Computed values

(001) ordered Ge$_{0.5}$Si$_{0.5}$O$_2$ surface in #4, 7.0 Å thick film by HSE06@PBE => electron affinity 4.64 eV
Ni3Fe, (111) film, about 8 Å thick, with Pt for the outermost Ni by DFT (PBE) => work function 5.35 eV
NiCu intermetallic in #221, Cu-site Ge (GeCu), 12.5% Ge-doped by DFT (PBEsol) => density of states within about 0.4 eV of the Fermi level 0.676 states/eV per atom
(100) B19 IrW surface, 13.3 Å thick film by DFT-LDA => density of states within about 0.2 eV of the Fermi level 0.679 states/eV per atom
ordered In$_{0.75}$Ga$_{0.25}$Se$_{0.75}$S$_{0.25}$ in #156, neutral antisite Ga on the S sublattice (GaS), 32-atom supercell by PBE+D3(BJ) => mean outward shift of the defect site's first shell of neighbours 0.056 Å, largest shift of a host atom 0.134 Å
hafnium titanium nitride HfTi$_2$N$_3$ in #139, neutral N vacancy defect (VN) (next to 1 Hf and 5 Ti), 30-atom supercell by DFT (PBE) => mean outward shift of the defect site's first shell of neighbours 0.093 Å, largest shift of a host atom 0.100 Å
NbMoS4 in P-6m2, neutral S vacancy (next to 3 Mo), 24-atom cell, from the pure elements by PET-MAD-S 1.6 (machine-learned potential) (remark: doubtful: it includes the strain energy of another functional's geometry) => formation energy 3.08 eV
ordered Sr$_{0.5}$Ca$_{0.5}$Au$_2$O$_4$ in #82 by PBE+D3 => theoretical widest gap near the Fermi level 1.700 eV, theoretical gap between filled and empty levels 1.700 eV